Simulation summary

DFT (PBEsol) gives TiCoNi2Al2 in Amm2 a lattice constant a of 2.839 Å, a lattice constant b of 4.153 Å, a lattice constant c of 12.29 Å, a density of 6.378 g/cm³, a mean distance to the nearest neighbour of 2.459 Å and a shortest distance between two atoms of 2.399 Å.
DFT (r2SCAN) predicts that Mg2SeTe in Pmn21 has a lattice constant a of 4.381 Å, a lattice constant b of 7.643 Å and a lattice constant c of 7.100 Å.